Computed values

compound & space group & system & method & result & experimental value \\
\hline
Bi2IrO7 & C2/c & - & r²SCAN+rVV10 & energy of formation -0.86 eV/atom & - \\
Cs3RbPb2SnSi & Cc & start: r²SCAN & derived from DFT (r²SCAN) & band gap of the r2SCAN run from which G0W0 starts 1.06 eV & - \\
MoGaSi2 & P42/mnm & - & r2SCAN meta-GGA & net moment 0.00 μB/atom & - \\
Li2HgSiTe4 & I-4 & - & r²SCAN+rVV10 & energy of formation -0.52 eV/atom & - \\
Zr12Co4C11N & Pmmm & - & DFT (PBEsol) & net moment 0.00 μB/atom & - \\
Cr3TeSe2 & R-3m & - & PBEsol+DMFT at 600 K with a fixed double counting, paramagnetic & paramagnet's gap by DMFT 0.0 eV; largest instantaneous local moment along one axis by DMFT 4.19 μB; paramagnet's largest lasting local moment along one axis by DMFT 4.07 μB & - \\
Cr2CuAs2 & P4/nmm & - & r²SCAN+rVV10 & largest atomic moment 3.10 μB; magnetisation 0.00 T; size of the spin polarisation at Fermi level 0.00 %; lead of parallel spins over the best other order -122 meV per magnetic atom & - \\
U2Co2Al & P4/mbm & - & r2SCAN meta-GGA & density 12.01 g/cm³; energy above competing phases 118 meV/atom; cohesive energy 4.94 eV/atom; states at Fermi level 0.82 per eV per atom & density = 11.85 g/cm³ (U3Si2 type, X-ray density) \\